Calculated properties

CaAlPaO5 [C2/c]; r2SCAN with spin–orbit coupling; r2SCAN band gap with spin-orbit coupling: 3.59 eV
BaCaCdSb2 [Cmc21]; r2SCAN with spin–orbit coupling; r2SCAN band gap with spin-orbit coupling: 0.44 eV
Sr4N2IF [R-3m]; r2SCAN with spin–orbit coupling; r2SCAN band gap with spin-orbit coupling: 1.97 eV
AcBO3 [Pnma]; r2SCAN with spin–orbit coupling; r2SCAN band gap with spin-orbit coupling: 5.63 eV
CeMgTcN3 [P21/m]; r2SCAN with spin–orbit coupling; r2SCAN band gap with spin-orbit coupling: 0.43 eV
SbTeBr [P3m1]; r2SCAN with spin–orbit coupling; r2SCAN band gap with spin-orbit coupling: 0.74 eV
RbBeInF6 [P21/m]; r2SCAN with spin–orbit coupling; r2SCAN band gap with spin-orbit coupling: 5.91 eV
ZrS (zirconium monosulfide) [I41md]; r2SCAN with spin–orbit coupling; r2SCAN band gap with spin-orbit coupling: 0.11 eV; vs expt.: ZrS (NaCl type, Fm-3m): band gap 0 eV (a metal, no gap)
Sc2S2ICl [Pmm2]; r2SCAN with spin–orbit coupling; r2SCAN band gap with spin-orbit coupling: 1.83 eV
TiP4O12 [C2/c]; r2SCAN with spin–orbit coupling; r2SCAN band gap with spin-orbit coupling: 2.41 eV
SrSiO3 (strontium metasilicate) [Pm-3m]; r2SCAN with spin–orbit coupling; r2SCAN band gap with spin-orbit coupling: 3.77 eV
ZnO (zinc monoxide) [R3m]; r2SCAN with spin–orbit coupling; r2SCAN band gap with spin-orbit coupling: 1.18 eV; vs expt.: ZnO (phase not stated): band gap 3.2 eV (probably optical gap)
C2H6Zn [P21/c]; r2SCAN with spin–orbit coupling; r2SCAN band gap with spin-orbit coupling: 4.69 eV
CuGa2Se3I [Cm]; r2SCAN with spin–orbit coupling; r2SCAN band gap with spin-orbit coupling: 0.85 eV
KTaF6 (potassium hexafluorotantalate(V)) [P42/mcm]; r2SCAN with spin–orbit coupling; r2SCAN band gap with spin-orbit coupling: 6.96 eV
Fr2TlScCl6 [Fm-3m]; r2SCAN with spin–orbit coupling; r2SCAN band gap with spin-orbit coupling: 3.64 eV